Calculated properties

metathesis reaction InHF2 + BH3 → InH2F + BH2F in the gas phase | ωB97M-V//ωB97X-D3(BJ) (remark: not checked against measurements) | reaction enthalpy at 298 K -96.1 kJ/mol | Gibbs energy of reaction at 100 °C and 1 bar -99.1 kJ/mol | Gibbs energy of reaction at 200 °C and 1 bar -99.8 kJ/mol | Gibbs energy of reaction at 300 °C and 1 bar -100.3 kJ/mol | Gibbs energy of reaction at 400 °C and 1 bar -100.9 kJ/mol
gas-phase conversion of Al(C2H5)3 to Al(C2H5)2(PH2) via protonolysis by PH3 with release of C2H6 | r²SCAN-D4//ωB97X-D3(BJ) | reaction enthalpy at 298 K -65.8 kJ/mol
the gas-phase protolysis NbI5 + HN(CH3)2 → Nb(N(CH3)2)I4 + HI | PBE0-D3(BJ)//ωB97X-D3(BJ) (remark: the same calculation in ωB97M-V missed its lab check on transition metals' reaction enthalpies) | reaction enthalpy at 298 K -9.7 kJ/mol
the gas-phase oxidative addition IrH(CO)3 + HI → IrH2I(CO)3 | CCSD(T)//ωB97X-D3(BJ) (remark: the same calculation in ωB97M-V missed its lab check on transition metals' reaction enthalpies; the path may end in a higher isomer of the product) | reaction enthalpy at 298 K -141.0 kJ/mol
the gas-phase protolysis WO(NH2)Cl3 + NH3 → WO(NH2)2Cl2 + HCl | r²SCAN-D4//ωB97X-D3(BJ) (remark: the same calculation in ωB97M-V missed its lab check on transition metals' reaction enthalpies) | reaction enthalpy at 298 K 14.6 kJ/mol
the gas-phase ligand exchange RuH2Cl2 + SiH4 → RuH3Cl + SiH3Cl | PW6B95-D3(BJ)//ωB97X-D3(BJ) (remark: not checked against measurements; a species has a lower, rearranged form; a species is a high-lying singlet, not what would really form) | reaction enthalpy at 298 K 35.1 kJ/mol
the gas-phase silylation Mo((CH3)3CN)2Cl2 + Si2H6 → Mo((CH3)3CN)2(SiH3)Cl + SiH3Cl | PBE0-D3(BJ)//ωB97X-D3(BJ) (remark: not checked against measurements) | reaction enthalpy at 298 K 13.1 kJ/mol
gas-phase conversion of RuF5 to RuF4I via protonolysis by HI with release of HF | PW6B95-D3(BJ)//ωB97X-D3(BJ) (remark: the same calculation in ωB97M-V missed its lab check on transition metals' reaction enthalpies) | reaction enthalpy at 298 K -124.4 kJ/mol
gas-phase conversion of SnH3(CH3) to SnH4 via protonolysis by H2 with release of CH4 | r²SCAN-D4//ωB97X-D3(BJ) | reaction enthalpy at 298 K -35.1 kJ/mol
gas-phase ligand exchange Ir(Me-amd)(CO)2 + Zn(C2H5)2 → Ir(C2H5)(CO)2 + Zn(Me-amd)(C2H5), Me-amd: N,N'-dimethylacetamidinate | PBE0-D3(BJ)//ωB97X-D3(BJ) (remark: not checked against measurements) | reaction enthalpy at 298 K 53.8 kJ/mol
gas-phase conversion of WF6 to W(PH2)F5 via protonolysis by PH3 with release of HF | ωB97M-V//ωB97X-D3(BJ) (remark: this method missed its lab check on transition metals' reaction enthalpies) | reaction enthalpy at 298 K 144.8 kJ/mol | Gibbs energy of reaction at 100 °C and 1 bar 136.8 kJ/mol | Gibbs energy of reaction at 200 °C and 1 bar 134.6 kJ/mol | Gibbs energy of reaction at 300 °C and 1 bar 132.3 kJ/mol | Gibbs energy of reaction at 400 °C and 1 bar 129.8 kJ/mol
gas-phase oxidative addition Ir(hfac)(CO)2 + HI -> IrH(hfac)I(CO)2 (hfac = hexafluoroacetylacetonate), hfac: hexafluoroacetylacetonate | ωB97M-V//ωB97X-D3(BJ) (remark: this method missed its lab check on transition metals' reaction enthalpies; the path may end in a higher isomer of the product) | reaction enthalpy at 298 K -71.0 kJ/mol | Gibbs energy of reaction at 100 °C and 1 bar -10.7 kJ/mol | Gibbs energy of reaction at 200 °C and 1 bar 6.1 kJ/mol | Gibbs energy of reaction at 300 °C and 1 bar 22.9 kJ/mol | Gibbs energy of reaction at 400 °C and 1 bar 39.6 kJ/mol